DFT results

zinc-blende BP (F-43m), Zr on B's site
functional: HSE06
closest zirconium–phosphorus distance, charge state +1: 2.30 Å
Zr off-site displacement, q = +1: 0.90 Å
closest zirconium–phosphorus distance, charge state 0: 2.34 Å
Zr off-site displacement, q = 0: 0.87 Å